DFT results

According to DFT (PBEsol), Mn3P (space group Cmcm, orthorhombic) (remark: not the ground state) has a density of electronic states g(E) within roughly 0.2 eV on either side of the Fermi level of 0.888 states/eV per atom, a spin polarization near the Fermi level of -19.93 % and a largest atomic spin magnetic moment of 1.764 Bohr magnetons.

According to OFR2, TiPt12In3 (space group P4/mmm, tetragonal) has a density of electronic states g(E) within roughly 0.4 eV on either side of the Fermi level of 0.590 states/eV per atom.

At the PET-OMAD-S+D3(BJ) (machine-learned potential) level, CsK4H5 (space group C2/m, monoclinic) shows a V/N of 22 Å³ per atom.

At the PBEsol+DMFT level, Hf2NbTe2 (space group I4/mmm) shows a highest long-lived on-site d-electron moment in the paramagnetic (PM) phase of 0.120 Bohr magnetons, an instantaneous d-shell moment (maximum over sites) of 1.725 Bohr magnetons and a quasi-particle mass in units of the bare band mass of 1.060.

According to SCAN+rVV10, TiCr2 (space group Fd-3m, cubic) has a density of electronic states g(E) within roughly 0.4 eV on either side of the Fermi level of 0.621 states/eV per atom.

At the DFT (r2SCAN) level, Si substituting for P (site 2 of 2) in Cu3P2O8 (space group R3) (1 in 4) (remark: not the ground state) shows a total spin magnetic moment of the cell of 5 Bohr magnetons and a largest atomic spin magnetic moment of 0.673 Bohr magnetons.

At the hybrid DFT (HSE06) level, O-site N (NO) (site 1 of 3) in ScAg3As2O8 (space group C2/m, monoclinic) (1 in every 16 substituted) shows a theoretical widest gap in the density of states around EF of 1.962 eV, a theoretical HOMO-LUMO energy gap ΔEHL of 1.962 eV, a total spin magnetic moment of the cell of 1 Bohr magnetons and a largest atomic spin magnetic moment of 0.654 Bohr magnetons.

At the DFT-LDA level, the (110) facet of K3BAs2 (space group C2/c, monoclinic) (6.3 Å thin film) (remark: doubtful: it includes the strain energy of another functional's geometry) shows a surface energy of 0.3 J/m².

At the DFT (r2SCAN) level, a neutral Nb monovacancy (VNb) in NiNbO4 (space group I41md, tetragonal) (36 atoms per supercell) shows a mean outward relaxation of the nearest neighbours around the defect of 0.087 Å and a maximum change in position of a host atom of 0.252 Å.

At the LAK level, Ti5Se2S2 (space group C2/m, monoclinic) shows a density of electronic states g(E) within roughly 0.4 eV on either side of the Fermi level of 0.703 states/eV per atom.

At the DFT (PBEsol) level, I-site Br (BrI) (site 1 of 2) in CsRb2YI6 (space group R3, rhombohedral) (1 in every 18 substituted) shows a theoretical widest gap in the density of states around EF of 3.587 eV and a theoretical HOMO-LUMO energy gap ΔEHL of 3.587 eV.

At the rVV10 level, a 2D slab of CuC4N2H4Cl2 (space group C2/m, monoclinic) (1 ML) shows an electron affinity (EA) of 5.1 eV.